Calculated properties

| Crystal | Space group | Method | Result |
|---|---|---|---|
| HfFeAs | P4/nmm | DFT-r2SCAN | electrons per atom (filled shells, As 4p) 3.8; band centre from the Fermi level (filled shells, As 4p) -5.16 eV |
| Gd2Zr2O7 (gadolinium zirconate) | C2/m, no. 12 | r²SCAN shifted to the HSE06 gap | refractive index at long wavelengths 1.87; electronic permittivity 3.49; refractive index at 589 nm 1.90; birefringence at long wavelengths 0.034; birefringence at 589 nm 0.036; Abbe number 42 |
| BiO3Y | C2/m, no. 12 | DFT-r2SCAN | mean Bader basin volume (Y) 13.0 Å³; mean Bader basin volume (Bi) 21.2 Å³; mean Bader basin volume (O) 15.6 Å³ |
| C3H3N5O4 | P2_1/c, no. 14 | r²SCAN+rVV10 | calculated least direct gap 3.28 eV |
| In3La2Pt | P6_3/mmc, no. 194 | DFT-r2SCAN | resistivity times mean free path along worst axis 31.2 ×10⁻¹⁶ Ω m² |
| CuPuS3Sr | Cmcm, no. 63 | DFT-r2SCAN | electrons per atom (filled shells, Cu 3d) 9.7; band centre from the valence band top (filled shells, Cu 3d) -2.73 eV; electrons per atom (filled shells, Pu 6d) 2.2; electrons per atom (filled shells, Pu 5f) 5.4; band centre from the valence band top (filled shells, Pu 5f) -0.88 eV; electrons per atom (filled shells, S 3p) 4.9 |
| Cu2Se2Sr | I4/mmm, no. 139 | DFT-r2SCAN | quadrupole coupling size (Cu) 1.17 MHz; highest NQR line (Cu) 0.584 MHz; field gradient Vzz (Se) 3.55 ×10²¹ V/m²; field gradient's asymmetry (Se) 0.00 |
| PdTlY | P-62m, no. 189 | DFT-r2SCAN | mean interband ε2 from 800 to 2500 nm 29 |